Calculated properties

## CuAl2 [I4/mcm], free-standing 3.11 nm thick (110) film, 29 atomic layers, both faces Al-terminated and cut 1.35 Å above the next Al layer, with 4.9 H atoms/nm² adsorbed in an ordered layer on the top face, 300 K, current along [001], by projection on atomic spheres
DFT-r2SCAN results
share of the ballistic conductance (layer 12 from the top, Al): 1.6 %
share of the ballistic conductance (layer 13 from the top, Al): 3.5 %
share of the ballistic conductance (layer 14 from the top, Al): 1.6 %
share of the ballistic conductance (layer 15 from the top, Cu): 8.0 %
share of the ballistic conductance (layer 16 from the top, Al): 1.6 %
share of the ballistic conductance (layer 17 from the top, Al): 3.5 %

## CoSi [P213, cubic], freestanding 3.07 nm (100) film, N = 56 atomic layers, both surfaces ending in Co/Si, truncated 1.32 Å above the next Co/Si layer, T = 300 K, J ∥ lower-conductance in-plane <100> axis, atomic-sphere-projected weights
DFT-r2SCAN results
remark: magnetic here, unlike the bulk, perhaps spuriously; functionals differ widely on its moments
share of the ballistic conductance (layer 49 from the top, Si): 0.3 %
share of the ballistic conductance (layer 50 from the top, Co): 7.1 %
share of the ballistic conductance (layer 51 from the top, Co): 7.6 %
share of the ballistic conductance (layer 52 from the top, Si): 0.5 %
share of the ballistic conductance (layer 53 from the top, Si): 0.3 %
share of the ballistic conductance (layer 54 from the top, Co): 8.9 %

## TiSi2 [Cmcm, orthorhombic], free-standing [100] nanowire (d = 1.36 nm), periodic Ti12Si24 cell of 36 atoms, current parallel to the wire at 300 K, weighted by atomic-sphere projections
DFT-r2SCAN results
remark: magnetic here, unlike the bulk, perhaps spuriously; functionals differ widely on its moments; its moments gain little, and may vanish with more k-points
share of the ballistic conductance (on the undercoordinated atoms): 71.0 %